First-principles data

[ωB97M-V//ωB97X-D3(BJ)] the gas-phase dissociative electron attachment e⁻ + OsS2 → OsS + S⁻ (remark: not checked against measurements; unsure, as CCSD(T) disagrees): thermodynamic threshold (T = 0 K) = 2.50 eV
[r2SCAN-D4//ωB97X-D3(BJ)] gas-phase dissociative electron attachment e⁻ + InMe2(CF3) → InMe2⁻ + CF3 (remark: not checked against measurements): thermodynamic threshold (T = 0 K) = 1.37 eV
[B2GP-PLYP-D3(BJ)//ωB97X-D3(BJ)] gas-phase dissociative electron attachment e⁻ + SiH3(NHMe) → SiH3 + NHMe⁻ (remark: not checked against measurements): thermodynamic threshold (T = 0 K) = 3.68 eV
[CCSD(T)//ωB97X-D3(BJ)] electron-impact dissociative attachment of MoSCl₃ gas forming MoCl₃ and S⁻ (remark: not checked against measurements; some of this molecule's thresholds have a large triples correction): thermodynamic threshold (T = 0 K) = 2.08 eV